First-principles data

[HSE06] Pd3InSn2 (Cmmm): theoretical energy gap = 0.00 eV
[r2SCAN+D3(BJ)] In5PAs4 (I-4m2): formation energy = -0.37 eV per atom
[SevenNet-0+D3(BJ) (machine-learned potential)] Li2H4O2BrI (Pmm2), -0.5% [001] uniaxial strain: energy relative to the unstrained structure = 0.034 meV per atom, tension-positive uniaxial stress = -0.158 GPa
[rVV10] alpha-AuO2F6, at a pressure of 2 GPa: maximum local spin moment = 0.320 μB
[PBEsol] Si6C3SnGe2 (Fmm2): E_mix (ref. Si2CSn and Si2CGe, both Fmm2) = -1.208 meV per atom
[r2SCAN] φ-AgIn2: volumetric mass density = 8.323 g/cc
[MACE-MPA-0 (machine-learned potential)] CsRbCa2As2 (P4mm): bulk elastic modulus = 22 GPa
[PET-MAD-S 1.6 (machine-learned potential)] CsRbH2I4 (I422): frequency of the lowest Γ-point optical mode (negative values denote imaginary frequencies) = 24.11 1/cm
[TASK] BaSrSi (F-43m) (remark: doubtful): directional harmonic mean hole mass ⟨1/m_h*⟩⁻¹ = 0.810 m_e
[r2SCAN] InGa6Sb7 (R3m): volumetric mass density = 5.528 g/cc, nearest-neighbor distance averaged over all atoms = 2.664 Å, unit-cell edge length a = 4.379 Å, lattice parameter c = 75.18 Å, average distance from the Sb site to its 4 nearest neighbors = 2.684 Å
[MACE-MPA-0 (machine-learned potential)] Ir2CoNi (C2/m): formation energy = 0.04 eV per atom
[r2SCAN] ZnPd5Al4 (P4/mmm): theoretical energy gap = 0.00 eV
[HSE06] RbPBr6 (C2/m), lattice parameters set to RbPCl6 values (remark: doubtful): theoretical direct gap E_g,dir = 1.614 eV
[r2SCAN] ZnAlPO (Pca2_1): theoretical energy gap = 1.74 eV
[LDA] Ca2ZnO3 (P-3m1): electron effective mass = 0.39 m_e
[PBEsol] CsKOsO4 (I-4): theoretical direct gap E_g,dir = 1.540 eV